a-InGaZnO4 at a low density of 5.24 g/cm³, O atom (bonded to 2 In, 1 Ga and 1 Zn; 2.83 Å from the defect) at an O vacancy (charge 0; the missing O was bonded to 1 In, 2 Ga and 1 Zn; nearest metals Zn at 1.7 Å, Ga at 1.8 Å, Ga at 1.9 Å, In at 2.5 Å and Zn at 3.7 Å) by LAK on r2SCAN geometries (remark: such values missed their lab check; a learned potential made the glass) -> NQCC C_Q for ¹⁷O 3.62 MHz